Simulation summary

formula & space group & system & functional & result \\
\hline
MgSc3N & Pm-3m & - & r2SCAN & formation enthalpy -0.93 eV per atom \\
Ta2CuCS2 & P3m1 & - & PET-OMAD-S (machine-learned potential) & formation enthalpy -0.78 eV per atom \\
Sr6SeSTe4 & C2/m & - & r2SCAN & static k value 10.9 \\
ScTiP2 & I4_1/amd & - & PET-OMAD-S (machine-learned potential) & formation enthalpy -1.35 eV per atom \\
Pb3Sn2S3Se2 & R3m & - & HSE06 & V/N 26.8 Å³/atom \\
Cd2Ge & Fm-3m & - & HSE06 & stiffness matrix element C44 19.48 GPa; Poisson's ratio from the Hill-averaged bulk and shear moduli 0.348; polycrystalline longitudinal sound velocity 3.281 km/s; aggregate shear-wave velocity VS 1.583 km/s; Debye characteristic temperature from elastic data 184.8 K \\
Ca2MgNP & P4/mmm & - & SevenNet-0 (machine-learned potential) & V/N 18.9 Å³/atom \\
KRbTlI3 & C2/c & - & PBEsol & computed band gap 3.20 eV \\
LaAlSe2 & P2_1/m & - & TPSS & formation enthalpy -1.40 eV per atom \\
V4Si3GeS4 & I-42m & - & r2SCAN+rVV10 & formation enthalpy -0.60 eV per atom \\
Ba4Hf3O10 & I4/mmm & pressure: 4 GPa & HSE06 & computed band gap 5.23 eV \\
MgGeN2 & I-42d & - & PBEsol & V/N 11.8 Å³/atom \\
InGaSc2N4 & R3m & lattice parameters set to InGaAl2N4 values & HISS & computed lowest direct bandgap 3.703 eV \\
MgCdHgZnO4 & Cm & - & MACE-MPA-0 (machine-learned potential) & VRH shear modulus G 26.91 GPa; polycrystalline Young's modulus (Hill) 74.10 GPa; highest Gamma-point phonon wavenumber of the calculated cell 491.0 cm⁻¹; mixing energy relative to MgCd2ZnO4 and MgHg2ZnO4 in the Cm structure 0.868 meV atom⁻¹; Poisson's ratio from the Hill-averaged bulk and shear moduli 0.377; polycrystalline longitudinal sound velocity 4.550 km/s \\
Sr2CoO3 & Immm & - & BEEF-vdW & net magnetic moment μ 0.25 Bohr magnetons per atom \\
K4CdP2 & R-3m & - & PBEsol & wavenumber of the lowest-lying optical phonon at the Brillouin zone centre (negative if imaginary) 52.43 cm⁻¹; average lattice thermal conductivity at 300 K 1.201 W/(m K); basal-plane (⊥ c) lattice thermal conductivity at T = 300 K 1.229 W/(m K); c-axis lattice thermal conductivity at 300 K 1.144 W/(m K); average κL at 300 K (isotopically pure) 1.205 W/(m K) \\